| crystal | space group | case | method | remark | result |
|---|---|---|---|---|---|
| ferroelectric orthorhombic hafnia | - | Mg-Ti pair (Mg(Hf)–Ti(Hf)), charge -1, spin 1/2, about C1 symmetry, nucleus: O with 3 Hf at 2.03 to 2.22 Å, 2.58 Å from the atom with the most spin | PBEsol on HSE06 geometries | this charge is never the stable one; the electron may be partly the host's own | isotropic ¹⁷O hyperfine coupling a -9.53 MHz; axial ¹⁷O hyperfine coupling b (A∥ = a + 2b) -17.6 MHz; quadrupole coupling eQVzz/h of ¹⁷O 1.90 MHz; net spin on the atom (in its Voronoi cell) 0.112 electrons |
| θ-aluminum oxide | C2/m | Mg-Si pair (Mg(Al)–Si(Al)), charge -1, spin 1/2, on the Al site with 4 O at a mean 1.77 Å and the Al site with 6 O at a mean 1.93 Å, about C1 symmetry, nucleus: O with 1 Si at 1.71 Å and 2 Al at 1.82 to 1.84 Å, 1.71 Å from the atom with the most spin | r2SCAN on HSE06 geometries | this charge is never the stable one; in a test radical the isotropic part was over 25% off the all-electron value | isotropic ¹⁷O hyperfine coupling a -165 MHz; axial ¹⁷O hyperfine coupling b (A∥ = a + 2b) -15.1 MHz |